WMoGe2Si2 [Amm2], 1 + 1 superlattice | DFT (LDA) | V/N: 14.0 Å^3/atom
Ga2Al2P3As [Amm2], 1 + 1 superlattice | DFT-PBE | mean Al–neighbor distance (4 nearest neighbors): 2.405 Å